First-principles data

Compound	Space group	Case	Theory	Remark	Result
Mg6YAg4	P-6m2	Li substituting for Mg (4-fold site), 1 in 18	r²SCAN	-	ΔE_sub 0.05 eV
Hg2ZnTe3	I-4m2	(100) surface, 4.5 Å film	PET-MAD-S 1.6 (machine-learned potential)	-	specific surface energy 0.20 J/m2
La2Ag3CuSn4	P-4m2	neutral Sn-on-Ag antisite (4-fold site), 30-atom cell, from the pure elements	HSE06	doubtful: it includes the strain energy of another functional's geometry	ΔEf 0.69 eV
Sc2SnN(11-20) slab	R-3m	slab thickness = 6.5 Å	GGA-PBEsol	-	specific surface energy 1.63 J/m2